crystal & symmetry & functional & other spins edge below the valence band top [eV] & other spins edge above the conduction band bottom [eV] \\
\hline
Zn$_{2}$NiMn$_{3}$O$_{8}$ & No. 12 & r2SCAN+U & 1.11 & 1.24 \\
SrRuO$_{4}$Cl & No. 2 & r2SCAN & 1.13 & 0.24 \\
CaVP$_{4}$O$_{12}$ & No. 15 & r2SCAN+U & 3.57 & 0.11 \\
Fr2VCl6 & I4/mmm & r2SCAN+U+rVV10 & 0.42 & 0.82 \\